crystal & symmetry & method & result \\
\hline
ZnCoCaP & P4/nmm, No. 129 & r2SCAN & color coordinate L* 79; CIELAB a* (+ red, − green) 2; CIE 1976 b* coordinate 4; CIELAB chroma C* 4 \\
ZrMgSc2 & R3m, No. 160 & r2SCAN & enthalpy of formation 0.0 eV/atom \\
AlAu6Pd & Amm2, No. 38 & r2SCAN & enthalpy of formation -0.2 eV/atom \\
AlAg2CaF8 & P2/m, No. 10 & r2SCAN & 4d-projected electron count per Ag site in the occupied bands 9.6; DOS-weighted average of E − E_VBM over occupied Ag 4d states -1.65 eV; 3p-projected electron count per Al site in the occupied bands 0.5; DOS-weighted average of E − E_VBM over occupied Al 3p states -4.95 eV; 2p-projected electron count per F site in the occupied bands 5.7; DOS-weighted average of E − E_VBM over occupied F 2p states -3.75 eV \\
RbVO8P2 & P21/c, No. 14 & r2SCAN & compression modulus 28 GPa \\
PuAgCsSe3 & Cmcm, No. 63 & r2SCAN+rVV10 & atomic volume 30 A^3/atom \\
AlIr3Ca2Si4 & P-4m2, No. 115 & r2SCAN & closest Ir–Si contact distance 2.40 Å; closest Al–Si contact distance 2.51 Å; closest Ca–Si contact distance 3.08 Å \\
Nb5HfC4 & C2/m, No. 12 & r2SCAN & ρλ along the worst axis 32.6 ×10⁻¹⁶ Ω m² \\
FeCuPb2Sr2O6 & Pmc21, No. 26 & r2SCAN + SOC & MAE density 0.33 MJ/m³; magneto-crystalline anisotropy energy E_MCA 0.38 meV per magnetic atom \\
VFe3Zn2O8 & C2/m, No. 12 & r2SCAN+U & electric field gradient Vzz at Zn -0.73 ×10²¹ V/m²; asymmetry parameter of the electric field gradient at Zn 0.02; magnitude of the Zn quadrupole coupling constant 2.14 MHz; Zn NQR frequency ν_NQR (highest line) 0.643 MHz; electric field gradient Vzz at V -7.83 ×10²¹ V/m²; asymmetry parameter of the electric field gradient at V 0.18 \\
PtAg2I5 & Cm, No. 8 & r2SCAN+rVV10 & mean Bader atomic volume of silver 20.4 Å3; mean Bader atomic volume of platinum 20.0 Å3; mean Bader atomic volume of iodine 38.0 Å3 \\
AlCa3N3 & P63/m, No. 176 & r2SCAN & mean Bader atomic volume of calcium 13.5 Å3; mean Bader atomic volume of aluminum 6.2 Å3; mean Bader atomic volume of nitrogen 21.8 Å3 \\